Formula	Symmetry	Theory	Volume [Å³ per atom]
LiBC	P63/mmc	HSE06 hybrid DFT	7.5